Calculated properties

ZrTa5C6 (P-3m1, #164), neutral carbon interstitial, 36-atom cell by PBEsol → density of states within about 0.4 eV of the Fermi level 0.305 states/eV per atom
Hf3ZrC4 (Pmmm, #47) by PBE → density of states within about 0.4 eV of the Fermi level 0.146 states/eV per atom
Li4Fe4P2SbAs (I4mm) by PBEsol (remark: doubtful: the average over energy may be far from the value at the Fermi level itself, and can even change the other way) → density of states within about 0.4 eV of the Fermi level 0.569 states/eV per atom
PdCoNi (P3m1, #156) by LDA → density of states within about 0.4 eV of the Fermi level 1.239 states/eV per atom, spin polarisation near the Fermi level -63.66 %, largest spin moment on one atom 1.747 μB
RhNi5Al6 (P4/mmm, #123) by r2SCAN → density of states within about 0.4 eV of the Fermi level 0.392 states/eV per atom
MnFeTi2O6 (R3, #146), copper on the manganese site, 1 in 4 by PBEsol → density of states within about 0.4 eV of the Fermi level 0.337 states/eV per atom, spin polarisation near the Fermi level -86.00 %, net spin moment of the cell 2 μB, largest spin moment on one atom 3.481 μB
GeSi2C2Sn (I-4m2), P substituting for Sn, 1 in 5 by r2SCAN → density of states within about 0.4 eV of the Fermi level 0.100 states/eV per atom
CuFeOSe (P3m1, #156), chlorine on the selenium site, 25% Cl by r2SCAN (remark: not the ground state) → density of states within about 0.4 eV of the Fermi level 0.491 states/eV per atom, spin polarisation near the Fermi level -57.62 %, net spin moment of the cell 17.17 μB, largest spin moment on one atom 3.457 μB
Li2PtOsO6 (R-3, #148), tantalum on the osmium site, 1 in 4 by LAK → density of states within about 0.4 eV of the Fermi level 0.341 states/eV per atom
CaAg4Bi2 (R-3m) by PBE → density of states within about 0.4 eV of the Fermi level 0.172 states/eV per atom
TiMo3S4Te4 (P3m1), neutral Te vacancy (site 1 of 4), 36-atom cell by PBE → density of states within about 0.4 eV of the Fermi level 0.305 states/eV per atom
TaN (P63/mmc, #194), oxygen on the nitrogen site, 1 in 18 by LAK → density of states within about 0.4 eV of the Fermi level 0.066 states/eV per atom
PdTa2S3Se3 (Cm) by LDA → density of states within about 0.4 eV of the Fermi level 0.165 states/eV per atom
Ni5AuZn6 (Pmmm, #47), aluminum on the nickel site (next to 4 Ni and 8 Zn), 1 in 10 by PBEsol → density of states within about 0.4 eV of the Fermi level 0.382 states/eV per atom
SnGe6C (P3m1, #156), neutral tin-site vacancy, 32-atom cell by SCAN → density of states within about 0.4 eV of the Fermi level 0.171 states/eV per atom
Co4NiSi10 (C2/m, #12), platinum on the cobalt site (site 2 of 2), 12.5% Pt by PBE → density of states within about 0.4 eV of the Fermi level 0.268 states/eV per atom
Hf2BO (R-3m, #166) by AM05 → density of states within about 0.4 eV of the Fermi level 0.289 states/eV per atom
damiaoite (PtIn2), neutral platinum-site vacancy, 24-atom cell by PBEsol → density of states within about 0.4 eV of the Fermi level 0.437 states/eV per atom
YTaMo3W (R3m, #160) by PBEsol → density of states within about 0.4 eV of the Fermi level 0.577 states/eV per atom, energy of mixing from YTaW4 and YTaMo4 in the F-43m structure 2.069 meV/atom
SnPtSe4 (P-3m1, #164) by r2SCAN → density of states within about 0.4 eV of the Fermi level 0.168 states/eV per atom
PdNi3Si4 (P21/m, #11) by PBE → density of states within about 0.4 eV of the Fermi level 0.307 states/eV per atom, shear modulus (Hill average) 73.52 GPa, Young's modulus (Hill average) 191.5 GPa, Poisson's ratio (Hill average) 0.302, longitudinal speed of sound in a polycrystal 6.404 km/s, transverse speed of sound in a polycrystal 3.410 km/s
Nb4C2PS (P-6m2, #187), neutral sulfur-site vacancy, under +2.4% of biaxial strain in the (0001) plane, 32-atom cell by r2SCAN → density of states within about 0.4 eV of the Fermi level 0.383 states/eV per atom
NbW2MoSe8 (P3m1, #156) by r2SCAN → density of states within about 0.4 eV of the Fermi level 0.204 states/eV per atom
Cu3Au-type NiPt3 by r2SCAN → density of states within about 0.4 eV of the Fermi level 1.208 states/eV per atom, spin polarisation near the Fermi level -39.51 %, largest spin moment on one atom 0.958 μB